1. cubic BaTiO₃: PBEsol+SOC electron band mass 0.58 mₑ; vs experiment: BaTiO3 (phase not stated): electron mass 10 m_e (smallest effective mass, slightly oxygen-deficient)
2. BaPBr (space group Cc, monoclinic): PBEsol (remark: doubtful: the gap is so narrow that the bands may be inverted) electron band mass 0.26 mₑ